Calculated properties

crystal & symmetry & theory & result \\
\hline
KSbBr4 & P2/c & r2SCAN+rVV10 & calculated Kane energy at the minimum direct band gap 1.18 eV \\
ZrRhP & Pnma & r2SCAN & heat of formation -1.4 eV/atom \\
ordered Zr0.5Ti0.5Se2 & P2/m & r2SCAN+D4 & density 5.20 g/cm^3; ΔE vs. competing phases 20 meV/atom \\
Sr8Al12O21Te2 & Cm & r2SCAN & calculated Kane energy at the minimum direct band gap 0.49 eV \\
K3HTe & Pm-3m & r2SCAN & heat of formation -0.9 eV/atom \\
RbMnBi & P4/nmm & r2SCAN+rVV10 & CBM effective mass 0.15 m_0 \\
Na2LiBN2 & I4/mmm & HSE06 & calculated energy gap 2.0 eV \\
LiSn(CN2)N & P3m1 & r2SCAN & CBM effective mass 0.28 m_0 \\